First-principles data

| Compound | Space group | Theory | Magnitude of the VBM offset between spin channels [eV] |
|---|---|---|---|
| CsFeScF6 | C2 | r2SCAN+U | 1.96 |
| triclinic Na₃AlF₇ | P1̄, no. 2 | r2SCAN | 0.01 |
| rhombohedral FeSnF₆·6H₂O | R3̄, no. 148 | r2SCAN+U+rVV10 | 1.65 |